Calculated properties

Compound	Space group	Theory	Real part of the dielectric constant at a wavelength of 633 nm	ε″(633 nm)
La₂Pt₆GaB	I4mm	DFT-r2SCAN	-5.2	23
WPd₂	Immm	DFT-r2SCAN	4.2	28
IrZn₆	Fm-3m	DFT-r2SCAN	3.9	11
LaMgCuAu	F-43m	DFT-r2SCAN	-7.8	13
BaIn₇	P4/mmm	DFT-r2SCAN	-3.2	27
Y2Pd4Au3	C2/m	DFT-r2SCAN	0.46	15
HoGa₃	R-3m	DFT-r2SCAN	-17	36
Ca₄In₃Ga	P4/mmm	DFT-r2SCAN	-12	11
Ti₅CO₂N₂	R-3m	DFT-r2SCAN	-11	5.7
Hf4CuSnC2	P-6m2	DFT-r2SCAN	1.6	14
Mg₈Ru	I4/mmm	DFT-r2SCAN	-12	33
Ti2FePt	P4/mmm	DFT-r2SCAN	-1.0	19
La2AlGe3	Pmm2	DFT-r2SCAN	-8.8	15
LaY₃S₄	Cmmm	DFT-r2SCAN	-5.8	2.3
ZrGeTe	P4/nmm	DFT-r2SCAN	12	9.2
Hf₅Ni₂Ir	I4/mcm	DFT-r2SCAN	-0.35	21
SrMg₂CoGa	P4/mmm	DFT-r2SCAN	3.4	20
Tl₃(SeO₄)₂	R-3m	r2SCAN+rVV10	4.0	0.45
Mg₄Ir₇P₆	Im-3m	DFT-r2SCAN	18	18
Eu4Sb2O	I4/mmm	r2SCAN+rVV10	7.5	4.8
Hf	Im-3m	DFT-r2SCAN	-4.0	5.6
ZrTiSi₂	P2₁/m	DFT-r2SCAN	2.0	18
CrNi₂Rh	P4/mmm	DFT-r2SCAN	-1.3	47
Ag₂GaBi	R-3m	DFT-r2SCAN	-14	16